Computed values

YCrMoO$_{6}$ (P$\bar{3}$1c, No. 163) was studied in r²SCAN+U, where its electron density of states mass equals 1.3 m_e, its effective density of conduction states at 300 K equals 3.5e+19 per cm³, its distance to the next conduction band of its spin equals 0.17 eV, its distance to the conduction bottom of the other spin equals 0.17 eV, its hole mass equals 5.4 m_e and its hole density of states mass equals 8.5 m_e.

Co$_{2}$Mn(PO$_{4}$)$_{2}$ (P2$_{1}$/c, No. 14) was studied in r²SCAN+U, where its energy above hull equals 0.0 meV/atom and its density equals 3.63 g/cm³.

Within r²SCAN+rVV10, Ag$_{3}$NpCl$_{7}$ (Cm, No. 8) is found to have a formation energy of -1.3 eV per atom.

Within r2SCAN, the 99Ru Mössbauer spectrum of FeRuSi2 (Pmma) is found to have an isomer shift against Ru metal (Ru) of -0.39 mm/s, a quadrupole coupling (Ru) of -0.14 mm/s, a field gradient Vzz (Ru) of -1.82 ×10²¹ V/m² and a field gradient's asymmetry (Ru) of 0.31.

Cs$_{3}$PaSn$_{2}$Te$_{6}$ (C2/m, No. 12) was studied in r²SCAN+rVV10, where its band centre from the valence band top (filled shells, Sn 5s) equals -5.52 eV, its electrons per atom (filled shells, Sn 5p) equals 1.8, its electrons per atom (filled shells, Te 5s) equals 1.7, its band centre from the valence band top (filled shells, Te 5s) equals -10.51 eV, its electrons per atom (filled shells, Te 5p) equals 4.6 and its band centre from the valence band top (filled shells, Te 5p) equals -1.88 eV.

Within r²SCAN+U shifted to the HSE06 gap, cebaite Ba$_{3}$Ce$_{2}$(CO$_{3}$)$_{5}$F$_{2}$ is found to have a refractive index at long wavelengths of 1.66, an electronic permittivity of 2.75, a refractive index at 589 nm of 1.67, a birefringence at long wavelengths of 0.126, a birefringence at 589 nm of 0.131 and a Abbe number of 80. Experiment gives it a refractive index of 1.735 (cebaite-(Ce), monoclinic, at 589 nm, middle principal value).

Within r²SCAN+U, LaCuMgFeO$_{6}$ (Pc, No. 7) is found to have a mean Bader charge (La) of 2.17 e, a mean Bader charge (Cu) of 1.25 e, a mean Bader charge (Mg) of 1.77 e, a mean Bader charge (Fe) of 1.93 e and a mean Bader charge (O) of -1.19 e.

Ba$_{2}$PdUO$_{6}$ (C2/m, No. 12) was studied in r²SCAN + spin-orbit coupling, where its r2SCAN gap with the coupling equals 1.22 eV.